First-principles data

rutile titanium dioxide, substitutional Ir impurity at the Ti site, charge 0, spin 1/2, about C2h symmetry, nucleus: Ti with 6 O at 1.92 to 1.99 Å, 3.59 Å from the atom with the most spin, mean of 4 alike
functional: PBEsol on HSE06 geometries
remark: hardly checked against measurements for such a metal
⁴⁷Ti isotropic hyperfine coupling constant: 0.68 MHz
A_dip(⁴⁷Ti) (A∥ = A_iso + 2A_dip): -0.18 MHz